Calculated properties

Al4NAs3 (Pmm2, No. 25) / PBEsol / lowest zone-center optical phonon frequency (negative if imaginary) 77.90 cm⁻¹
Sc4InAl (P-6m2), +1.5% shear strain between [0001] and [1-100] / PBEsol / lowest zone-center optical phonon frequency (negative if imaginary) 77.30 cm⁻¹
hcp nickel / PBEsol / lowest zone-center optical phonon frequency (negative if imaginary) 144.3 cm⁻¹
Al4NP2Bi (P-4m2, No. 115), using the Al4NP2Sb cell parameters / PET-MAD-S 1.6 (machine-learned potential) / lowest zone-center optical phonon frequency (negative if imaginary) 49.90 cm⁻¹